Simulation summary

h-BN in P6₃/mmc, O_N-O_N complex, at the measured lattice, charge -1, spin 1/2, about C1 symmetry, nucleus: B with 3 N at 1.44 to 1.48 Å, 3.47 Å from the atom with the most spin by PBEsol on HSE06 geometries → ¹¹B Fermi contact term A_iso 3.40 MHz, b(¹¹B) (A∥ = a + 2b) 2.80 MHz, e²qQ/h for ¹¹B 3.12 MHz, Voronoi atomic spin population ρ 0.039 electrons